First-principles data

rhombohedral ordered Ga0.25Al0.75Sb0.25As0.75 (R3m, rhombohedral), -3.6% strain applied along the [1-100] axis by GFN1-xTB (tight binding) (remark: without LO-TO splitting) → top zone-centre optical mode 360 cm⁻¹
tetragonal WRu4Al3 (P4/mmm, tetragonal) by PBEsol (remark: without LO-TO splitting) → top zone-centre optical mode 369 cm⁻¹
trigonal Be6S5O (P31m, trigonal), (0001) in-plane biaxial strain of +0.8% by r²SCAN (remark: without LO-TO splitting) → top zone-centre optical mode 665 cm⁻¹
Cs2TlCl5 (I4mm) by PBEsol (remark: without LO-TO splitting) → top zone-centre optical mode 275 cm⁻¹